Calculated properties

| Crystal | Symmetry | System | Functional | Remark | Result |
|---|---|---|---|---|---|
| Fe3Pt4Ni2 | C2/m | (1 0 0) facet, 7.8-Å-thick slab | r2SCAN+rVV10 | doubtful: the result may have an error that comes from the set-up or the analysis | largest local magnetic moment (spin contribution) 3.321 Bohr magnetons |
| K6Cd6OCl17 | C2 | - | LDA | - | largest local magnetic moment (spin contribution) 0.629 Bohr magnetons |
| CuMoO4 | C2/c | - | MS0 | - | largest local magnetic moment (spin contribution) 0.691 Bohr magnetons |
| Cr4AgZnS8 | F-43m | - | HSE | - | largest local magnetic moment (spin contribution) 2.911 Bohr magnetons |
| FeSbTe | P21/c | (001) surface, 5.9 Å film | GGA-PBEsol | - | largest local magnetic moment (spin contribution) 2.031 Bohr magnetons |
| GdInO3 | Pnma | - | PBEsol+SOC | doubtful | largest local magnetic moment (spin contribution) 6.743 Bohr magnetons; maximum absolute site-resolved orbital moment m_orb 0.018 Bohr magnetons |
| MgHfO3 | R-3 | Hf_i[0] defect, 40-site supercell | GGA-PBEsol | doubtful: differences from other cells or methods may come from unequal k-meshes, smearings or other settings | largest local magnetic moment (spin contribution) 0.415 Bohr magnetons |
| Ag2Co2TeO6 | C2/m | - | HSE | - | largest local magnetic moment (spin contribution) 2.709 Bohr magnetons |
| Cs2MnSnTe4 | Fddd | - | GGA-PBEsol | - | largest local magnetic moment (spin contribution) 4.236 Bohr magnetons |
| TiMnTe4 | P-3m1 | Nb_Ti defect, on 1 of 4 sublattice sites | HSEsol | - | largest local magnetic moment (spin contribution) 3.942 Bohr magnetons |
| Li6FeCl8 Suzuki phase | - | - | HSE | - | largest local magnetic moment (spin contribution) 3.650 Bohr magnetons |
| Co3CuAl2 | P4mm | - | HISS | - | largest local magnetic moment (spin contribution) 1.843 Bohr magnetons |
| Rb2LaNb2O7Cl | P4/mmm | N_O defect (6-fold site), dopant: N, 14.3% | LAK | doubtful: differences from other cells or methods may come from unequal k-meshes, smearings or other settings | largest local magnetic moment (spin contribution) 0.621 Bohr magnetons |
| Fe5BrO8 | Pmm2 | two solute atoms far from each other | HSE | - | largest local magnetic moment (spin contribution) 4.176 Bohr magnetons |
| Sc2V2O7 | C2/m | - | LDA+U | - | largest local magnetic moment (spin contribution) 1.055 Bohr magnetons |
| monoclinic WO3 | P2_1/c | Pd_W defect (site 1 of 2), on 1 of 8 sublattice sites | r²SCAN | - | largest local magnetic moment (spin contribution) 0.167 Bohr magnetons |